gas-phase abstraction Sc(N(CH3)2)3 + CH3 → Sc(CH3NCH2)(N(CH3)2)2 + CH4 by ωB97X-D3(BJ) → Hirshfeld charge on the Sc in the first product 0.60 e, C-H distance (new bond in the second product) 1.10 Å, C-H Mayer bond order (new bond in the second product) 1.00, Hirshfeld charge on the C in the second product -0.17 e